Simulation summary

- BaIn4Si3 (P4/mmm): WC electronic DOS in a window of about ±0.4 eV centered on the Fermi energy 0.497 states/eV per atom
- Ni6Pt (C2/m), (100) slab, film 15.0 angstroms in thickness: PBEsol vacuum work function 4.80 eV
- Al2GaB3N3P3 (P31m): PBE a-axis lattice constant 5.515 Å, c 5.357 Å, density 3.425 g/cm^3, average nearest-neighbor distance 1.780 Å, shortest interatomic contact 1.597 Å
- WGeSi (I4mm): r2SCAN electronic DOS in a window of about ±0.4 eV centered on the Fermi energy 0.163 states/eV per atom
- NiCo2Si6 (P-3m1), (11-20) slab, film 3.8 angstroms in thickness: PBE vacuum work function 4.69 eV
- Ga3InSe4 (P3m1), bismuth replacing selenium (site 4 of 4), 1 out of 16: rev-vdW-DF2 (remark: doubtful) net spin magnetization integrated over the cell 0.228 Bohr magnetons, maximum local spin moment 0.017 Bohr magnetons
- ZnCdSeTe (P3m1), silver replacing cadmium (next to 4 Te), 1 out of 8: PBEsol (remark: doubtful: the moment doesn't fit the electron count, so bands are partly filled on this k-mesh) net spin magnetization integrated over the cell 0.555 Bohr magnetons, maximum local spin moment 0.063 Bohr magnetons
- SrHCl (P4/nmm): PBE mean clamped-ion dielectric constant 3.515, polarization-averaged long-wavelength refractive index 1.875, double refraction (ne − no) -0.005
- H2P2ZrO6 (P-3m1), two-dimensional structure, layer count 2: HSE06@PBE theoretical bandgap energy 6.40 eV
- Sc2Ge2Te5 (P-3m1), neutral tellurium-on-scandium antisite, periodic cell with 36 atoms: rev-vdW-DF2 theoretical energy separation between the highest filled and lowest empty states 0.000 eV
- TeSe (P4/mmm): PET-OMAD-S (machine-learned potential) Voigt–Reuss–Hill shear modulus 17.62 GPa, E_Hill 48.46 GPa
- heazlewoodite (Ni3S2), (0001) slab, film 7.0 angstroms in thickness: PBE electronic DOS in a window of about ±0.2 eV centered on the Fermi energy 1.177 states/eV per atom
- ScAlN2 (P3m1): PBE (remark: doubtful: it includes the strain energy of another functional's geometry) ΔHf -1.43 eV atom⁻¹
- pseudobrookite Ti2MgO5, (001) slab, film 15.2 angstroms in thickness: r2SCAN valence band maximum below the vacuum level 6.41 eV
- In2Au3Sb5 (R3m): WC electronic DOS in a window of about ±0.2 eV centered on the Fermi energy 0.584 states/eV per atom
- GeC3 (Imm2), (100) slab, film 7.1 angstroms in thickness: PBE vacuum work function 4.80 eV